Relaxed structures from a DFT study of an ordered monolayer of the thiol C6HF5S (R-SH → RS* + H*, R = pentafluorophenyl, H* on a surface anion) on bare rutile SnO2(110)

They can include metastable forms, forms that only their symmetry keeps from distorting, and reference structures, such as a clean host or a free molecule. Many lattices were held, and may come from another functional. Learned potentials proposed many of the starting structures, and made any amorphous part.

A slab (80 O and 40 Sn atoms), relaxed in rev-vdW-DF2 with the first 60 atoms held:
120
Lattice="13.1059 9.1646 0 -3.8451 5.4987 0 0 0 36" pbc="T T F"
O 0.697 4.582 1
O 3.318 6.415 1
O 5.939 8.248 1
O 8.56 10.081 1
O 11.181 11.913 1
Sn -0.614 3.666 2.164
Sn 2.007 5.498 2.164
Sn 4.628 7.331 2.164
Sn 7.249 9.164 2.164
Sn 9.871 10.997 2.164
O 0.594 1.937 2.285
O 3.216 3.77 2.285
O -1.823 5.394 2.286
O 5.837 5.603 2.285
O 0.799 7.226 2.286
O 8.458 7.436 2.285
O 3.42 9.059 2.286
O 11.079 9.269 2.285
O 6.041 10.892 2.286
O 8.662 12.725 2.286
Sn 2.619 1.833 2.57
Sn 5.24 3.666 2.57
Sn 7.861 5.498 2.57
Sn 10.483 7.331 2.57
Sn 13.104 9.164 2.57
O 0.697 4.582 3.616
O 3.318 6.415 3.616
O 5.939 8.248 3.616
O 8.56 10.08 3.616
O 11.181 11.913 3.616
O 2.619 1.833 4.556
O 5.24 3.666 4.556
O 7.861 5.499 4.556
O 10.482 7.332 4.556
O 13.103 9.165 4.556
Sn 0.696 4.582 5.634
Sn 3.317 6.415 5.634
Sn 5.939 8.248 5.634
Sn 8.56 10.081 5.634
Sn 11.181 11.914 5.634
O 0.139 2.589 5.745
O 2.76 4.421 5.745
O -1.368 4.743 5.744
O 5.381 6.254 5.745
O 1.254 6.576 5.744
O 8.002 8.087 5.745
O 3.875 8.409 5.744
O 10.624 9.92 5.745
O 6.496 10.242 5.744
O 9.117 12.075 5.744
Sn 1.308 0.917 5.898
Sn 3.93 2.749 5.898
Sn 6.551 4.582 5.898
Sn 9.172 6.415 5.898
Sn 11.793 8.248 5.898
O 2.619 1.833 7.166
O 5.24 3.666 7.166
O 7.861 5.498 7.166
O 10.483 7.331 7.166
O 13.104 9.164 7.166
O 0.698 4.58 7.743
O 3.319 6.412 7.743
O 5.94 8.245 7.743
O 8.561 10.079 7.743
O 11.182 11.912 7.743
Sn -0.614 3.664 9.027
Sn 2.007 5.497 9.027
Sn 4.629 7.33 9.027
Sn 7.25 9.163 9.027
Sn 9.871 10.996 9.027
O 0.557 1.991 9.183
O 3.178 3.824 9.184
O -1.784 5.337 9.178
O 5.799 5.657 9.186
O 0.837 7.17 9.175
O 8.42 7.489 9.183
O 3.459 9.003 9.176
O 11.041 9.322 9.182
O 6.08 10.836 9.177
O 8.701 12.669 9.178
Sn -1.225 7.329 9.296
Sn 1.396 9.162 9.296
Sn 13.104 9.163 9.296
Sn 4.017 10.995 9.296
Sn 6.638 12.828 9.296
O 0.694 4.584 10.391
O 3.314 6.418 10.391
O 5.936 8.25 10.391
O 8.559 10.081 10.391
O 11.181 11.913 10.391
O -1.221 7.324 11.344
O 1.401 9.154 11.344
O 4.022 10.988 11.345
O 6.642 12.822 11.345
O 9.261 14.658 11.345
Sn 0.698 4.579 12.397
Sn 3.319 6.412 12.397
Sn 5.941 8.243 12.397
Sn 8.56 10.079 12.397
Sn 11.183 11.909 12.397
O 0.105 2.637 12.698
O 2.726 4.47 12.698
O -1.329 4.685 12.711
O 5.347 6.301 12.695
O 1.293 6.518 12.714
O 7.969 8.135 12.698
O 3.915 8.351 12.717
O 10.588 9.968 12.701
O 6.534 10.183 12.714
O 9.157 12.019 12.709
Sn -2.535 6.411 12.819
Sn 0.086 8.244 12.819
Sn 2.708 10.076 12.819
Sn 5.329 11.909 12.819
Sn 7.95 13.743 12.82
O 2.617 1.833 14.014
O 5.239 3.666 14.014
O 7.859 5.501 14.014
O 13.103 9.165 14.015
O 6.639 12.827 14.015
